## WC-type NbN (P-6m2), under -0.5% of biaxial strain in the (0001) plane
PBE results
density of electronic states g(E) within roughly 0.4 eV on either side of the Fermi level: 0.127 states/eV per atom

## AgAuNi4Sn4 (Pm)
r²SCAN results
density of electronic states g(E) within roughly 0.4 eV on either side of the Fermi level: 0.353 states/eV per atom

## Nb3Al8 (C2/m)
PBE results
density of electronic states g(E) within roughly 0.4 eV on either side of the Fermi level: 0.427 states/eV per atom

## L12 PtAu3 (Pm-3m, no. 221)
r²SCAN results
remark: doubtful
density of electronic states g(E) within roughly 0.4 eV on either side of the Fermi level: 0.376 states/eV per atom

## Li3TlTe2Se (P4/mmm)
WC results
density of electronic states g(E) within roughly 0.4 eV on either side of the Fermi level: 0.330 states/eV per atom

## TaSiC2 (P3m1, no. 156), neutral H interstitial, 32-atom cell
PBE results
density of electronic states g(E) within roughly 0.4 eV on either side of the Fermi level: 0.253 states/eV per atom

## V2WMoS8 (Pmm2, no. 25), neutral antisite W on the vanadium sublattice (site 1 of 2), 24-atom cell
PBE+D3(BJ) results
remark: doubtful
density of electronic states g(E) within roughly 0.4 eV on either side of the Fermi level: 0.360 states/eV per atom

## PtPd2NiGe4 (Pm, no. 6), As-on-Ge substitution (next to 2 Ni, 3 Pd and 1 Pt), 12.5% As
PBE results
density of electronic states g(E) within roughly 0.4 eV on either side of the Fermi level: 0.356 states/eV per atom

## AlB2-type MnB2, neutral interstitial B, 24-atom cell
PBE results
density of electronic states g(E) within roughly 0.4 eV on either side of the Fermi level: 0.358 states/eV per atom
DOS spin polarization near EF: 5.72 %
total spin magnetic moment of the cell: 0.832 μB
maximum spin magnetic moment on a single atom: 2.295 μB

## Zr5C3Si2 (C2/m, no. 12), Al-on-Si substitution, 1 in 6
r²SCAN results
density of electronic states g(E) within roughly 0.4 eV on either side of the Fermi level: 0.287 states/eV per atom

## TiNiSi2 (P4/mmm), Pd substituting for Ni, 1 in 8
PBEsol results
density of electronic states g(E) within roughly 0.4 eV on either side of the Fermi level: 0.524 states/eV per atom

## La3In8Pb (Pmmm)
PBEsol results
remark: doubtful
density of electronic states g(E) within roughly 0.4 eV on either side of the Fermi level: 0.421 states/eV per atom